{"compound": "orthorhombic RbOH·H2O", "space_group": "Cmc2_1", "system": "Ca substitutional on Rb", "method": "r2SCAN with HSE06 band edges", "(+/0) CTL above the VBM [eV]": 5.99}
{"compound": "rock-salt VO", "space_group": "Fm-3m", "method": "PBE0", "formation energy per atom [eV atom⁻¹]": -2.5, "measured": "formation enthalpy = -431.8 kJ/mol (face-centred cubic, 298 K)"}
{"compound": "monoclinic Na2MnPa2Se6", "space_group": "C2/m", "method": "r2SCAN+rVV10 shifted to the HSE06 gap", "birefringence Δn at 589 nm": 0.464}
{"compound": "cubic YScCoRu", "space_group": "F-43m", "method": "r2SCAN + SOC", "magnetocrystalline anisotropy K [MJ/m³]": -0.090, "MAE [meV per magnetic atom]": -0.040}
{"compound": "amorphous SiN1.333", "system": "Co substitutional on Si, site average", "method": "HSE06 hybrid DFT", "remark": "this method failed its lab check in oxides; a learned potential made the glass", "(0/-) CTL above the VBM [eV]": 0.62, "(0/-) CTL below the CBM [eV]": 3.59, "(-/2-) CTL above the VBM [eV]": 1.73, "(-/2-) CTL below the CBM [eV]": 2.48, "(2-/3-) CTL above the VBM [eV]": 4.03, "(2-/3-) CTL below the CBM [eV]": 0.18}
{"compound": "cubic InAs(100)/zinc-blende ZnTe(100) heterostructure, lattice match 2", "method": "r2SCAN+rVV10 with HSE06 band edges", "valence band offset (film relative to the substrate) [eV]": -0.12}
{"compound": "Sc5Ir4Au", "space_group": "P4/mmm", "system": "197Au Mössbauer spectrum", "method": "r2SCAN meta-GGA", "nuclear quadrupole splitting of Au [mm/s]": 0.69, "main component Vzz of the EFG tensor at Au [×10²¹ V/m²]": 6.50, "asymmetry parameter η of the Au EFG tensor": 0.00}
{"compound": "tetragonal Zr2OsSi2", "space_group": "P4/mbm", "method": "r2SCAN meta-GGA", "asymmetry parameter η of the Zr EFG tensor": 0.22, "main component Vzz of the EFG tensor at Os [×10²¹ V/m²]": 0.15, "asymmetry parameter η of the Os EFG tensor": 0.00}
{"compound": "orthorhombic SrNiIrAl5", "space_group": "Imm2", "system": "Ir-193 Mossbauer data", "method": "r2SCAN meta-GGA", "nuclear quadrupole splitting of Ir [mm/s]": -0.67, "main component Vzz of the EFG tensor at Ir [×10²¹ V/m²]": -4.26, "asymmetry parameter η of the Ir EFG tensor": 0.35}
{"compound": "anatase titanium dioxide", "space_group": "I4_1/amd", "system": "Nb substitutional on Ti, growth conditions giving the lowest defect formation energy", "method": "r2SCAN with HSE06 band edges", "remark": "further charges may be stable", "defect formation enthalpy with the Fermi energy at midgap [eV]": -1.62}
{"compound": "monoclinic HfO2", "space_group": "P21/c", "system": "Ba on Hf's site next to C on O's site", "method": "r2SCAN meta-GGA", "remark": "Ba_Hf–C_O(-1) is lower with its parts further apart", "Eb for (Ba_Hf–C_O)⁻ from Ba_Hf²⁻ + C_O⁺ (isolated defects minus complex) [eV]": 1.98}
{"compound": "ZnInGaSe2S2", "space_group": "P1", "method": "r2SCAN meta-GGA", "effective mass of the hole polaron [mₑ]": 1.2}
{"compound": "amorphous S-Sb (24 at.% Sb, balance S)", "method": "HSE06 hybrid DFT", "remark": "a learned potential made the glass; the network and its density may be an artifact of the potential", "computed bandgap energy with band tails omitted [eV]": 2.502}
{"compound": "Cr2Pd9Au", "space_group": "P4/mmm", "method": "r2SCAN + SOC", "orbital contribution to the Cr magnetic moment with spins oriented along the c axis [μB]": 0.021, "orbital magnetic moment of chromium with spins along the a axis [μB]": 0.026}
{"compound": "amorphous Se-Sb-Si (18 at.% Sb and 10 at.% Si, balance Se)", "method": "HSE06 hybrid DFT", "remark": "a learned potential made the glass; the network and its density may be an artifact of the potential", "computed bandgap energy with band tails omitted [eV]": 2.273}
{"compound": "Cu3PS4", "space_group": "Pmn21", "system": "on the r2SCAN structure", "method": "G0W0 and the Wannier-Mott model, for the lowest exciton, which may be dark or indirect", "remark": "with the binding by the Wannier–Mott model", "computed optical bandgap [eV]": 2.19}